Calculated properties

Compound & Symmetry & Case & Functional & Remark & Result \\
\hline
surface-bound CH$_3$C(CH)CH$_2$ on aluminum-terminated RuAl(100) & - & - & rev-vdW-DF2 & this method missed its lab check & reaction energy of formation from gaseous CH$_4$ and gaseous H$_2$ 3.34 eV \\
amorphous 1:3:2 indium-gallium-zinc oxide & - & Ga atom (neighbours O at 1.87, 1.87, 1.92, 2.02 and 2.21 Å; nearest metal Zn at 2.91 Å; 2.2 Å from the defect) at interstitial H (charge 0; as H on metal; nearest metals Zn at 1.9 Å, In at 2.2 Å, Ga at 2.2 Å, Ga at 3.1 Å and Ga at 3.3 Å) & r²SCAN & a learned potential made the glass; the structure isn't a minimum in HSE06; this form is never the stable one in HSE06 & s-like net spin within the atom's PAW radius -0.006 electrons; p-orbital spin population in the atom's PAW sphere -0.007 electrons; d component of the site-projected spin magnetisation (PAW sphere) 0.002 electrons \\
the gas-phase reaction SiH3OH → SiHOH + H2 & - & - & transition-state theory on CCSD(T)//PBE0-D3(BJ) with Lindemann falloff & the same calculation in ωB97M-V missed its lab check on main-group rates & log10 k(T, p) in s⁻¹ for T = 300 °C, p = 100 Pa, bath gas N$_2$ -11.5 \\
gaseous SbOBr & - & name: bromooxoantimony & ωB97M-V//ωB97X-D3(BJ) & - & spin multiplicity of the ground state 1 \\
ZrN & Fm$\bar{3}$m & freestanding 0.78-nm-diameter nanowire oriented along the [100] direction, 18 atoms per repeat, as Zr9N9, 300 K, current along the wire & RPBE on rescaled r2SCAN geometries & not checked against measurements & ballistic conductance at -0.2 eV relative to the Fermi level 5.06 G₀; ballistic conductance at -0.1 eV relative to the Fermi level 6.40 G₀; ballistic conductance at +0.1 eV relative to the Fermi level 6.64 G₀; ballistic conductance at +0.2 eV relative to the Fermi level 8.26 G₀ \\
a-In-Zn-O (cation ratio In:Zn = 1:1) & - & H atom (of a hydroxyl; nearest O at 1.024 and 1.47 Å; its O has Zn at 1.97 Å (which has 4 O), Zn at 2.06 Å (4 O), Zn at 2.46 Å (5 O)) at interstitial H (charge +1; as a hydroxyl; nearest metals Zn at 2.2 Å, Zn at 2.3 Å, In at 2.4 Å, Zn at 2.8 Å and In at 2.9 Å) & LAK on r2SCAN geometries & such values missed their lab check, which had only other elements; a learned potential made the glass & electric quadrupole coupling constant C_Q of the ²H nucleus 0.133 MHz; electric-field-gradient (EFG) asymmetry η 0.06 \\
monoclinic ZrO$_2$($\bar{1}$11), hydroxylated (4.5 bridging OH per nm²) & - & reaction C2H3O2* + H2O → AcOH + OH* at a full inhibitor layer of acetic acid (bound by AcOH + OH* → C2H3O2* + H2O; 4.5 per nm²), 1.33 nm² cell, gas at 10 Pa & transition-state theory on optB88-vdW//r2SCAN+rVV10 & r2SCAN+rVV10 missed its lab check on layers' densities and losses; a higher saddle may lie on the way; the loss may only thin the layer; the saddle may be that of another motion & base-10 logarithm of the per-site net rate in s⁻¹ at 150 °C, assuming no competing reactions -7.4; base-10 logarithm of the per-site net rate in s⁻¹ at 250 °C, assuming no competing reactions -3.9; base-10 logarithm of the per-site net rate in s⁻¹ at 350 °C, assuming no competing reactions -2.2; base-10 logarithm of the per-site net rate in s⁻¹ at 450 °C, assuming no competing reactions -1.4 \\
vapor-phase ligand metathesis of CuI with BH$_3$ giving CuH and BH$_2$I & - & - & collision-limit rate theory on r2SCAN-D4//ωB97X-D3(BJ) & not checked against measurements; no saddle was found, and the real rate may be far lower; one step's saddle wasn't found in DFT & decadic logarithm of an upper limit on the reaction rate constant in cm³ per molecule per second at 100 °C in the high-pressure limit -19.7; decadic logarithm of an upper limit on the reaction rate constant in cm³ per molecule per second at 200 °C in the high-pressure limit -17.4; decadic logarithm of an upper limit on the reaction rate constant in cm³ per molecule per second at 300 °C in the high-pressure limit -15.9; decadic logarithm of an upper limit on the reaction rate constant in cm³ per molecule per second at 400 °C in the high-pressure limit -14.8 \\
a-In-Zn-O (cation ratio In:Zn = 2:1) & - & In atom (bonded to 6 O at 2.09 to 2.41 Å), defect-free, quenched sample 2 & LAK on r2SCAN geometries & such values missed their lab check, which had only other elements; a learned potential made the glass & nuclear quadrupole interaction constant C_Q(¹¹⁵In) -304 MHz \\
gaseous Ir(acac)(cod) & - & acac: acetylacetonate, cod: 1,5-cyclooctadiene & PBE0-D3(BJ) & - & μ 1.96 D; highest occupied molecular orbital energy -5.60 eV; calculated frontier orbital energy gap 4.29 eV; zero-point vibration energy 780.5 kJ mol⁻¹; standard absolute entropy, 298 K 527 J/(mol K) \\
β-Ga$_2$O$_3$ & C2/m & P atom occupying an O lattice site, charge 0, spin 1/2, on the O site with 3 Ga at a mean 1.91 Å, about Cs symmetry, nucleus: O with 3 Ga at 1.85 to 1.95 Å, 2.83 Å from the atom with the most spin, mean of 2 alike & r2SCAN on HSE06 geometries & this charge is never the stable one; in a test radical the isotropic part was over 25% off the all-electron value & ¹⁷O isotropic hyperfine coupling constant -36.9 MHz; uniaxial hyperfine constant b of the oxygen-17 nucleus (A∥ = a + 2b) -9.40 MHz \\
tetragonal (P42/nmc) HfO2 with Ba on 3.12% of the cation sites and compensating vacancies on 1.56% of the O sites & - & clamped to the polar phase's (001) plane at 0% biaxial strain, in its own lowest orientation, one quasi-random Hf31BaO63 cell & LDA & not checked against measurements; the tetragonal cell is distorted, and is tetragonal only on average & shortest cell edge in the pseudocubic setting 4.979 angstrom; b$_{pc}$ (a$_{pc}$ ≤ b$_{pc}$ ≤ c$_{pc}$) 5.053 angstrom; longest pseudocubic axis 5.202 angstrom \\
amorphous InGaZnO4 (cooled at 270 K/ps) & - & O atom (bonded to 2 In and 1 Zn; to 2 In and 2 Zn without the defect; 3.18 Å from the defect) at an O vacancy (charge +2; the missing O was bonded to 2 In and 1 Zn; nearest metals Zn at 2.0 Å, In at 2.0 Å, In at 2.6 Å, Ga at 3.1 Å and Ga at 3.2 Å) & LAK on r2SCAN geometries & such values missed their lab check; a learned potential made the glass & electric quadrupole coupling constant C_Q of the O-17 nucleus 5.29 MHz \\
MFM capacitor at V = 0 (film: Pca21 Hf$_{0.5}$Zr$_{0.5}$O$_2$ (001), both electrodes: Mo (110)) & - & 8 cation planes thick, ordered alloy, bcc Mo strained to fit the film, abrupt single-domain model, polarization counted from cubic fluorite, polarized from bottom to top, with one O vacancy between cation planes 2 and 3 from the bottom, on a site that is fourfold in the bulk, one per 79 Å², neutral cell & r2SCAN+rVV10 & not checked against measurements & uncorrected E$_{form}$ per vacancy with μ set by O$_2$ at 0 K 6.43 eV; defect-induced change in total Bader electron population of the bottom electrode's host atoms 0.03; number of electrons accepted from the defect by the atoms of the top electrode itself, from Bader charge analysis 0.01 \\
gas-phase ion-pair formation e⁻ + Fe(C4H6)(CO)2 → Fe(CO)2⁻ + 1,3-C4H6⁺ + e⁻ & - & ligand: butadiene & PBE0-D3(BJ)//ωB97X-D3(BJ) & not checked against measurements; a ground state's spin is unsure & thermochemical threshold at 0 K 9.70 eV \\
F_i defect in amorphous In-Ga oxide, cation ratio In:Ga = 2:1 & - & charge -1, as a fluoride ion, with F bonded to In at 2.12 Å, In at 2.29 Å, In at 2.38 Å & r²SCAN & a learned potential made the glass & ω$_{max}$ of the defect (harmonic, host fixed) 399 cm-1; Bader effective charge of that F -0.81 e \\